Simulation summary

Crystal & Symmetry & Case & Method & Remark & Result \\
\hline
Lu₂ZnO₄ & No. 227 & - & r²SCAN & without LO-TO splitting & top optical phonon 589 cm⁻¹ \\
TlRb₂PO₄ & No. 44 & - & AM05 & - & computed band gap 3.77 eV \\
CuRh₃ & No. 123 & - & PBEsol & - & elastic constant C13 199.8 GPa; elastic constant C33 322.0 GPa; elastic constant C44 166.4 GPa; Drude plasma energy (mean over directions) 6.528 eV; Drude plasma energy (in the basal plane) 6.917 eV; Drude plasma energy (along c) 5.670 eV \\
CdCuHf & No. 129 & - & PBEsol & - & volume 18.2 Å³ per atom \\
GeSe₂ & No. 186 & -4.5% biaxial strain in (0001), no Poisson relaxation & r2SCAN+rVV10 & - & lowest optical phonon at the zone centre (negative if imaginary) 26.06 cm⁻¹ \\
Al₂GaSc₂N₅ & No. 166 & - & PBEsol & - & elastic constant C13 89.90 GPa; elastic constant C33 524.2 GPa; elastic constant C44 147.3 GPa; Poisson's ratio (Hill average) 0.215; longitudinal speed of sound in a polycrystal 9.588 km/s; transverse speed of sound in a polycrystal 5.775 km/s \\
Sn₃Ge₂CPb₂ & No. 160 & - & HSE06 & doubtful: the cell and its end members may not have kept one structure & energy of mixing from Sn3Ge3Pb2 and Sn3C3Pb2 in the R3m structure 156.3 meV/atom \\
YScCu & P4/nmm & - & MACE-MPA-0 (machine-learned potential) & - & shear modulus (Hill average) 21.60 GPa; Young's modulus (Hill average) 58.79 GPa; elastic constant C11 84.30 GPa; elastic constant C12 61.31 GPa; elastic constant C13 59.88 GPa; elastic constant C33 104.7 GPa \\
Nb2C & P-3m1 & - & PBEsol & - & lowest optical phonon at the zone centre (negative if imaginary) 155.3 cm⁻¹ \\
LiAuCs₄As₂ & No. 12 & - & HSE06 & doubtful & hole mass (harmonic mean over directions) 1.365 m_e \\
AgTeF6 & Fm-3m & - & HSE06 & - & density of states within about 0.2 eV of the Fermi level 0.162 states/eV per atom \\
BiAuO₄ & No. 82 & - & HSE06 & - & mean electron mass 0.56 electron masses \\